Simulation summary

* HfTiTaPd in P4mm: GGA-PBEsol stiffness matrix element C13 139.4 GPa, stiffness matrix element C33 191.8 GPa, stiffness matrix element C44 81.16 GPa, VRH Poisson's ratio 0.378
* rhombohedral magnesium scandium oxide (MgSc2O) in No. 160: GGA-PBEsol stiffness matrix element C13 36.36 GPa, stiffness matrix element C33 154.9 GPa, stiffness matrix element C44 10.88 GPa, VRH Poisson's ratio 0.374, polycrystalline longitudinal sound velocity 5.882 km/s, S-wave velocity of the polycrystalline material 2.636 km/s
* rhombohedral magnesium hafnium arsenide (MgHfAs2) in No. 160: GGA-PBEsol stiffness matrix element C13 58.80 GPa, stiffness matrix element C33 124.7 GPa, stiffness matrix element C44 14.53 GPa, VRH Poisson's ratio 0.348, polycrystalline longitudinal sound velocity 4.074 km/s, S-wave velocity of the polycrystalline material 1.964 km/s
* BaMgPdAl in R3m: GGA-PBEsol stiffness matrix element C13 22.02 GPa, stiffness matrix element C33 47.06 GPa, stiffness matrix element C44 11.28 GPa, VRH Poisson's ratio 0.317, polycrystalline longitudinal sound velocity 3.627 km/s, S-wave velocity of the polycrystalline material 1.878 km/s
* Ni7Al in I4/mmm: GGA-PBEsol stiffness matrix element C13 178.3 GPa, stiffness matrix element C33 298.8 GPa, stiffness matrix element C44 143.6 GPa, largest on-site spin moment 0.494 μ_B, VRH Poisson's ratio 0.299, polycrystalline longitudinal sound velocity 6.404 km/s
* tetragonal TaRuCu2 intermetallic in No. 139: GGA-PBEsol stiffness matrix element C13 170.2 GPa, stiffness matrix element C33 284.5 GPa, stiffness matrix element C44 127.0 GPa, VRH Poisson's ratio 0.348, polycrystalline longitudinal sound velocity 5.094 km/s, S-wave velocity of the polycrystalline material 2.460 km/s
* rhombohedral molybdenum aluminum carbide (Mo2AlC) in No. 160: GGA-PBEsol stiffness matrix element C13 147.6 GPa, stiffness matrix element C33 363.6 GPa, stiffness matrix element C44 139.6 GPa, VRH Poisson's ratio 0.246, polycrystalline longitudinal sound velocity 7.129 km/s, S-wave velocity of the polycrystalline material 4.137 km/s
* V2CGe in R3m: GGA-PBEsol stiffness matrix element C13 145.7 GPa, stiffness matrix element C33 332.0 GPa, stiffness matrix element C44 153.0 GPa, VRH Poisson's ratio 0.258, polycrystalline longitudinal sound velocity 7.293 km/s, S-wave velocity of the polycrystalline material 4.164 km/s
* tetragonal Co4Pt4Ni intermetallic in No. 139: GGA-PBEsol stiffness matrix element C13 204.9 GPa, stiffness matrix element C33 329.7 GPa, stiffness matrix element C44 143.0 GPa, largest on-site spin moment 1.839 μ_B, VRH Poisson's ratio 0.317, polycrystalline longitudinal sound velocity 5.008 km/s
* Sr2IrZn in R3m: GGA-PBEsol stiffness matrix element C13 8.98 GPa, stiffness matrix element C33 23.97 GPa, stiffness matrix element C44 4.44 GPa, VRH Poisson's ratio 0.321
* trigonal rubidium sodium iridium chloride (Rb2NaIrCl6) in No. 164: GGA-PBEsol stiffness matrix element C13 2.43 GPa, stiffness matrix element C33 19.82 GPa, stiffness matrix element C44 3.81 GPa, VRH Poisson's ratio 0.240, polycrystalline longitudinal sound velocity 2.307 km/s, S-wave velocity of the polycrystalline material 1.350 km/s
* rhombohedral titanium rhodium carbide (Ti2RhC) in No. 166: GGA-PBEsol stiffness matrix element C13 142.3 GPa, stiffness matrix element C33 374.8 GPa, stiffness matrix element C44 69.62 GPa, VRH Poisson's ratio 0.301, polycrystalline longitudinal sound velocity 6.942 km/s, S-wave velocity of the polycrystalline material 3.701 km/s
* rhombohedral CaIrGaAl intermetallic in No. 160: GGA-PBEsol stiffness matrix element C13 29.68 GPa, stiffness matrix element C33 92.18 GPa, stiffness matrix element C44 25.58 GPa, VRH Poisson's ratio 0.282, polycrystalline longitudinal sound velocity 4.360 km/s, S-wave velocity of the polycrystalline material 2.401 km/s
* LaRu in P63/mmc: GGA-PBEsol stiffness matrix element C13 66.86 GPa, stiffness matrix element C33 212.3 GPa, stiffness matrix element C44 17.69 GPa, VRH Poisson's ratio 0.385, polycrystalline longitudinal sound velocity 3.908 km/s, S-wave velocity of the polycrystalline material 1.690 km/s
* tetragonal Fe4Co3Pd intermetallic in No. 139: GGA-PBEsol stiffness matrix element C13 199.5 GPa, stiffness matrix element C33 260.6 GPa, stiffness matrix element C44 123.5 GPa, largest on-site spin moment 2.764 μ_B, VRH Poisson's ratio 0.339, polycrystalline longitudinal sound velocity 5.853 km/s
* rhombohedral ordered Mg0.4Zn0.6S0.2Te0.8 in No. 160: GGA-PBEsol stiffness matrix element C13 29.08 GPa, stiffness matrix element C33 84.84 GPa, stiffness matrix element C44 16.86 GPa, VRH Poisson's ratio 0.317, polycrystalline longitudinal sound velocity 3.985 km/s, S-wave velocity of the polycrystalline material 2.064 km/s
* trigonal cesium lithium titanium fluoride (CsLiTiF6) in No. 149: GGA-PBEsol stiffness matrix element C13 15.68 GPa, stiffness matrix element C33 41.29 GPa, stiffness matrix element C44 11.47 GPa, VRH Poisson's ratio 0.306, polycrystalline longitudinal sound velocity 3.528 km/s, S-wave velocity of the polycrystalline material 1.865 km/s
* tetragonal YPtAg2 intermetallic in No. 139: GGA-PBEsol stiffness matrix element C13 90.19 GPa, stiffness matrix element C33 158.9 GPa, stiffness matrix element C44 53.18 GPa, VRH Poisson's ratio 0.356, polycrystalline longitudinal sound velocity 3.909 km/s, S-wave velocity of the polycrystalline material 1.848 km/s
* rhombohedral Ir3Co4 intermetallic in No. 166: GGA-PBEsol stiffness matrix element C13 138.1 GPa, stiffness matrix element C33 511.6 GPa, stiffness matrix element C44 131.3 GPa, largest on-site spin moment 1.700 μ_B, VRH Poisson's ratio 0.263, polycrystalline longitudinal sound velocity 5.658 km/s
* Co4Pd in R-3m: GGA-PBEsol stiffness matrix element C13 131.2 GPa, stiffness matrix element C33 417.2 GPa, stiffness matrix element C44 89.18 GPa, largest on-site spin moment 1.777 μ_B, VRH Poisson's ratio 0.296, polycrystalline longitudinal sound velocity 6.101 km/s
* tetragonal ordered Mg0.2Hg0.4Zn0.4Te in No. 119: GGA-PBEsol stiffness matrix element C13 36.78 GPa, stiffness matrix element C33 57.50 GPa, stiffness matrix element C44 22.01 GPa, VRH Poisson's ratio 0.333, polycrystalline longitudinal sound velocity 3.226 km/s, S-wave velocity of the polycrystalline material 1.614 km/s
* tetragonal Ti2MoCu intermetallic in No. 123: GGA-PBEsol stiffness matrix element C13 105.5 GPa, stiffness matrix element C33 230.2 GPa, stiffness matrix element C44 36.59 GPa, VRH Poisson's ratio 0.365, polycrystalline longitudinal sound velocity 5.520 km/s, S-wave velocity of the polycrystalline material 2.544 km/s
* TiSi2C3 in P3m1: GGA-PBEsol stiffness matrix element C13 92.15 GPa, stiffness matrix element C33 422.2 GPa, stiffness matrix element C44 32.33 GPa, VRH Poisson's ratio 0.323
* trigonal PbGeTeO6 in No. 149: GGA-PBEsol stiffness matrix element C13 62.17 GPa, stiffness matrix element C33 122.6 GPa, stiffness matrix element C44 42.50 GPa, VRH Poisson's ratio 0.301, polycrystalline longitudinal sound velocity 5.125 km/s, S-wave velocity of the polycrystalline material 2.733 km/s